Simulation summary

Calculations on Ta6AlSiC4 [P-6m2] with MACE-MPA-0 (machine-learned potential) yield a minimum optical phonon frequency ω_min at the Γ point (imaginary modes negative) of 52.53 cm-1. With PET-OMAD-S (machine-learned potential), we obtain for L10 CuNi (+4.5% (100) biaxial strain) a minimum optical phonon frequency ω_min at the Γ point (imaginary modes negative) of 162.6 cm-1. Calculations on InBSb2 [R3m] with optB88-vdW yield a minimum optical phonon frequency ω_min at the Γ point (imaginary modes negative) of 38.38 cm-1. Calculations on HfSiC2 [P63mc] with PET-OMat-S+D3(BJ) (machine-learned potential) yield a minimum optical phonon frequency ω_min at the Γ point (imaginary modes negative) of 36.87 cm-1. With PET-OMat-S (machine-learned potential), we obtain for MgCdSeTe [Pmm2] a minimum optical phonon frequency ω_min at the Γ point (imaginary modes negative) of 47.21 cm-1. Calculations on Os [P63/mmc] with PBE yield a minimum optical phonon frequency ω_min at the Γ point (imaginary modes negative) of 163.0 cm-1. Calculations on Rh₂Al [I4/mmm, tetragonal] with PBE yield a minimum optical phonon frequency ω_min at the Γ point (imaginary modes negative) of 114.4 cm-1. With PBEsol, we obtain for HfTaN2 [P-6m2] a minimum optical phonon frequency ω_min at the Γ point (imaginary modes negative) of 116.8 cm-1. With PET-MAD-S 1.6 (machine-learned potential), we obtain for TiZrSiGe [Pmm2, orthorhombic] a minimum optical phonon frequency ω_min at the Γ point (imaginary modes negative) of 64.64 cm-1. Calculations on Sn4Ge9Si3 [P3m1] with r2SCAN yield a minimum optical phonon frequency ω_min at the Γ point (imaginary modes negative) of 29.52 cm-1. Calculations on SnZrS₄ [P2/m, monoclinic] with LDA yield a minimum optical phonon frequency ω_min at the Γ point (imaginary modes negative) of 43.87 cm-1. With PBEsol, we obtain for PbSiS₄ [I-4, tetragonal] a minimum optical phonon frequency ω_min at the Γ point (imaginary modes negative) of 74.03 cm-1.